BaSrAg5Al5 (Amm2); r2SCAN; absorption of a small sphere in water (400 to 700 nm): 15 μm²/μm³; absorption of a small sphere in water (700 to 1350 nm): 5.2 μm²/μm³
SrAuGa₃ (No. 107); r2SCAN; absorption of a small sphere in water (400 to 700 nm): 18 μm²/μm³; absorption of a small sphere in water (700 to 1350 nm): 4.7 μm²/μm³
NiPd₂Ag (No. 123); r2SCAN; absorption of a small sphere in water (400 to 700 nm): 19 μm²/μm³; absorption of a small sphere in water (700 to 1350 nm): 4.0 μm²/μm³
RuCuZn (No. 129); r2SCAN; absorption of a small sphere in water (400 to 700 nm): 9.7 μm²/μm³; absorption of a small sphere in water (700 to 1350 nm): 3.0 μm²/μm³
C15 YIr2 (Fd-3m); r2SCAN; absorption of a small sphere in water (400 to 700 nm): 10 μm²/μm³; absorption of a small sphere in water (700 to 1350 nm): 3.1 μm²/μm³
Ag₃ZnAl₄ (No. 71); r2SCAN; absorption of a small sphere in water (400 to 700 nm): 8.8 μm²/μm³; absorption of a small sphere in water (700 to 1350 nm): 3.3 μm²/μm³
CaMgRh (No. 189); r2SCAN; absorption of a small sphere in water (400 to 700 nm): 21 μm²/μm³; absorption of a small sphere in water (700 to 1350 nm): 4.6 μm²/μm³
Mg2ZnIn2 (Amm2); r2SCAN; absorption of a small sphere in water (400 to 700 nm): 6.0 μm²/μm³; absorption of a small sphere in water (700 to 1350 nm): 1.9 μm²/μm³
Ti3Rh4Cu (R-3m); r2SCAN; absorption of a small sphere in water (400 to 700 nm): 7.5 μm²/μm³; absorption of a small sphere in water (700 to 1350 nm): 4.4 μm²/μm³
SrAgGa (No. 62); r2SCAN; absorption of a small sphere in water (400 to 700 nm): 24 μm²/μm³; absorption of a small sphere in water (700 to 1350 nm): 7.1 μm²/μm³
Ca2Ni4GaSn3 (P-4m2); r2SCAN; absorption of a small sphere in water (400 to 700 nm): 28 μm²/μm³; absorption of a small sphere in water (700 to 1350 nm): 6.1 μm²/μm³
YRhGa4Al (P4/mmm); r2SCAN; absorption of a small sphere in water (400 to 700 nm): 14 μm²/μm³; absorption of a small sphere in water (700 to 1350 nm): 5.3 μm²/μm³
SrCo₂Ga (No. 166); r2SCAN; absorption of a small sphere in water (400 to 700 nm): 22 μm²/μm³; absorption of a small sphere in water (700 to 1350 nm): 6.7 μm²/μm³
Hf2Fe3Ir (P63/mmc); r2SCAN; absorption of a small sphere in water (400 to 700 nm): 12 μm²/μm³; absorption of a small sphere in water (700 to 1350 nm): 3.5 μm²/μm³
Mg₂ZnGa₃ (No. 8); r2SCAN; absorption of a small sphere in water (400 to 700 nm): 6.2 μm²/μm³; absorption of a small sphere in water (700 to 1350 nm): 3.1 μm²/μm³
SrLaAu₂ (No. 38); r2SCAN; absorption of a small sphere in water (400 to 700 nm): 36 μm²/μm³; absorption of a small sphere in water (700 to 1350 nm): 6.4 μm²/μm³